We ran derived from perturbation theory for the dielectric response (r2SCAN) on UV2O8 (C2/m) and found that its max. principal BEC of V is 7.86 e and its highest principal index of refraction is 2.70.